Computed values

Q: What does r2SCAN+rVV10 on r2SCAN geometries give for (100) cleavage with Y replacing Mo atoms at the fracture plane in Mo (Im$\bar{3}$m, #229) (yttrium sheet concentration 2.52/nm², equivalent to 1 in every 4 primitive planar cells, neutral supercell, split at an interlayer distance of 1.58 Å) (remark: not checked against measurements; r2SCAN probably overstates the clean faces' magnetism)?
A: The relaxed work of separation (both faces together) is 6.05 J/m².

Q: What does DFT (r2SCAN) give for cleavage fracture on (100) planes in IrSi (Pnma, #62) (MnP prototype, lattice parameters b < a < c, cut across a 0.76 Å interplanar gap, each side ending in Si) (remark: not checked against measurements)?
A: The relaxed work of separation (both faces together, in the 1×1 cell) is 5.53 J/m², the rigid work of separation (both faces together, unrelaxed) is 5.73 J/m², the peak traction (in rigid separation) is 44.3 GPa, the opening at the peak traction is 0.54 Å and the rigid work of separation per broken bond is 0.91 eV.